First-principles data

Bismuth substituting for tellurium (site 1 of 2) in W3S4Te2 (space group Cm) (1 out of 6) was studied in rVV10 (remark: doubtful: the moment doesn't fit the electron count, so bands are partly filled on this k-mesh), where its total spin magnetic moment of the cell equals 0.852 μB and its max. atomic spin moment ms equals 0.127 μB.
Within SOGGA, BaMgCu2 (space group P63/mmc) is found to have a near-Fermi-level density of states (DOS, window half-width ≈ 0.2 eV) of 0.589 states/eV per atom.
Within DFT-r2SCAN, neutral antisite aluminum on the copper sublattice (next to 8 Al and 3 Cu) in Ni2Cu4Al9 (space group P-3m1) (45-atom cell, chemical potentials of the pure elements) is found to have a defect formation energy of 2.10 eV.
Within DFT-PBEsol, the (100) surface of SrMg2In6 (space group Immm) (6.7 Å film) (remark: doubtful: the cells may differ in a second way, such as a distortion that only some of them made, so their differences needn't come from the stated change) is found to have a work function Φ of 3.62 eV.
Magnesium substituting for scandium in AlB2-type ScB2 (space group P6/mmm) (1 out of 8) was studied in HSEsol, where its near-Fermi-level density of states (DOS, window half-width ≈ 0.4 eV) equals 0.214 states/eV per atom.
Within DFT (LDA), cobalt substituting for platinum (site 3 of 4) in Ti2Pt9Pd (space group P4/mmm) (1 out of 18) (remark: doubtful: it includes the strain energy of another functional's geometry) is found to have a ΔE_sub of 0.68 eV.
Within DFT-r2SCAN, a neutral Y vacancy (site 1 of 2) in Y3MoC3 (space group Cmcm) (28-atom cell, from the pure elements) is found to have a defect formation energy of 4.26 eV.
Antimony substituting for tin (site 1 of 2) in SnGe3Si (space group R3m) (1 out of 6) was studied in OFR2, where its near-Fermi-level density of states (DOS, window half-width ≈ 0.4 eV) equals 0.198 states/eV per atom.
Within DFT-r2SCAN, Sc3RhGaAl2SnGe (space group Pm) is found to have a ρ of 5.573 g/cm^3, a ⟨dNN⟩ of 2.664 angstrom, an a of 6.789 angstrom, a b of 4.104 angstrom, a c lattice constant of 6.804 angstrom and an angle β between the conventional lattice vectors a and c of 119.7 deg.
TiNbRh6In4 (space group I4/mmm) was studied in MACE-MPA-0 (machine-learned potential) (remark: doubtful: it relaxed to a cell whose proportions differ from the given one's by over 8%), where its volume per atom equals 16.6 Å^3/atom.
The (110) facet of In2NAs (space group Pmc21) (t_film = 13.5 Å) was studied in DFT-HSE06, where its ionisation energy equals 5.35 eV.
ScIrGa2 (space group P21/m) was studied in DFT-r2SCAN, where its E_f equals -0.80 eV/atom.
Phosphorus substituting for germanium (next to 2 Ge and 2 Sn) in SnGe (space group Cm) (1 out of 18) was studied in DFT-HSE06, where its ΔE_sub equals 0.47 eV.
The (100) facet of MoSi2-type Au2Al (t_film = 6.7 Å) was studied in vdW-DF-cx, where its work function Φ equals 4.33 eV.
Within DFT (LDA), a (100) film of Ag5Al3 (about 9 Å thick ({103} on the underlying tetragonal axes), with Cu for the outermost Ag) is found to have a work function Φ of 4.51 eV.
Within DFT-PBEsol, a neutral Sr-on-La antisite in SrLaPSe (space group R3m) (28-atom cell) (remark: doubtful) is found to have a total spin magnetic moment of the cell of 0.189 μB and a max. atomic spin moment ms of 0.013 μB.
La4H3FCl8 (space group Imm2) was studied in r2SCAN+D3(BJ), where its E_f equals -2.47 eV/atom.
Lead substituting for gallium (next to 1 N) in Ga7AlN5As3 (space group P3m1) (1 out of 14) was studied in DFT (LDA), where its near-Fermi-level density of states (DOS, window half-width ≈ 0.4 eV) equals 0.095 states/eV per atom.
Within SOGGA, a neutral silicon self-interstitial in RhSi2 (space group Cmce) (supercell size: 48 atoms, chemical potential limit: Si-rich) (remark: doubtful: it includes the strain energy of another functional's geometry) is found to have a defect formation energy of 1.30 eV.
Within PET-OMat-S (machine-learned potential), TiV3Ru2Si4 (space group Amm2) (remark: doubtful: the cell and its end members may not have kept one structure) is found to have an alloy formation enthalpy from the P4/mbm parent compounds Ti2RuSi2 and V2RuSi2 of -0.885 meV/atom.
Within DFT-r2SCAN, copper substituting for zinc in SrZn2P2 (space group P-3m1) (1 out of 12) is found to have an a of 4.063 angstrom, a c lattice constant of 7.110 angstrom, a ⟨d⟩ from the doped site to its 4 NNs of 2.431 angstrom and a relative variation of the volume per atom of -0.878 %.
Within r2SCAN+D3(BJ)+SOC, the (100) surface of HfTaN (space group P4/nmm) (8.2 Å film) (remark: doubtful: it includes the strain energy of another functional's geometry) is found to have a surface energy per unit area of 3.01 J m-2.
ZrNbRh6 (space group P63/mmc) was studied in DFT-PBEsol, where its near-Fermi-level density of states (DOS, window half-width ≈ 0.4 eV) equals 0.819 states/eV per atom.
Within DFT-HSE06, the (010) surface of TaW2Mo4 (space group Cm) (6.3 Å film) is found to have a calculated band gap of 0.00 eV.
Within DFT-HSE06, CsSnF3 (space group Pnma) (remark: doubtful: this method may have relaxed the cell to another structure than the given one) is found to have a calculated band gap of 4.64 eV.
Within r2SCAN+rVV10, a neutral missing selenium atom (site 5 of 7) in Cd7HgSe7Te (space group Cm) (32-atom cell, chemical potentials of the pure elements) (remark: doubtful: it includes the strain energy of another functional's geometry) is found to have a defect formation energy of 3.15 eV.
The (100) facet of SrZn2InGa (space group I4mm) (t_film = 4.4 Å) was studied in DFT-HSE06, where its near-Fermi-level density of states (DOS, window half-width ≈ 0.2 eV) equals 0.496 states/eV per atom.
Within DFT-PBEsol, silver substituting for rhodium in Ca2RhPdSn4 (space group Amm2) (1 out of 4) is found to have an a of 7.410 angstrom, a b of 4.400 angstrom, a c lattice constant of 11.02 angstrom, a ⟨d⟩ from the doped site to its 9 NNs of 2.990 angstrom and a relative variation of the volume per atom of 1.317 %.
KICl2 (space group P63/mmc) was studied in SCAN+rVV10, where its calculated band gap equals 2.24 eV.
Within DFT-PBEsol, neutral antisite titanium on the zinc sublattice in Ti2Ni9Zn (space group P4/mmm) (48-atom supercell) is found to have a near-Fermi-level density of states (DOS, window half-width ≈ 0.4 eV) of 0.821 states/eV per atom, a total spin magnetic moment of the cell of 0.001 μB and a max. atomic spin moment ms of 0.000 μB.
Na4Zn2FeCuF12 (space group Cm) was studied in DFT-PBEsol, where its near-Fermi-level density of states (DOS, window half-width ≈ 0.4 eV) equals 0.240 states/eV per atom and its max. atomic spin moment ms equals 3.856 μB.
Within DFT-r2SCAN, bismuth substituting for manganese in G-phase MnAl12 (1 out of 4) is found to have an a of 7.530 angstrom, a ⟨d⟩ from the doped site to its 12 NNs of 2.976 angstrom and a relative variation of the volume per atom of 4.730 %.